formula  symmetry  method  direct absorption onset at α = 1 μm⁻¹ [eV]  calculated offset of the absorption onset above the band gap [eV]  direct absorption onset at α = 10 μm⁻¹ [eV]  direct absorption coefficient at 589 nm [per μm]  maximum theoretical PV efficiency for a 0.5-micrometer-thick absorber (direct absorption only) [%]
Zn(BH4)2  I4122  r2SCAN shifted to the HSE06 gap  6.67  0.44  7.06  0.00  0.0